Computed values

| crystal | symmetry | method | result |
|---|---|---|---|
| SnSi<sub>4</sub>C<sub>3</sub>Ge<sub>2</sub> | R3m | PBEsol | density of electronic states g(E) within roughly 0.2 eV on either side of the Fermi level 0.133 states/eV per atom |
| ordered ZrSn<sub>0.5</sub>Si<sub>0.5</sub>O<sub>4</sub> | P-1 | MACE-MPA-0 (machine-learned potential) | ΔE<sub>f</sub> -2.78 eV atom⁻¹ |